{"formula": "Zn₃Hg₂S₂Te₃", "sg": "Imm2, #44", "case": "-2% uniaxial strain along [100]", "xc": "Stillinger-Weber (force field)", "lowest optical phonon at the zone centre (negative if imaginary) [cm⁻¹]": 36.60}
{"formula": "Pd₂PtSc", "sg": "P4/mmm, #123", "xc": "HSE", "density of states within about 0.2 eV of the Fermi level [states/eV per atom]": 0.482, "mean Fermi velocity [10⁵ m/s]": 4.817, "shear modulus (Hill average) [GPa]": 73.61, "Young's modulus (Hill average) [GPa]": 193.1, "elastic constant C11 [GPa]": 235.0, "elastic constant C12 [GPa]": 151.9}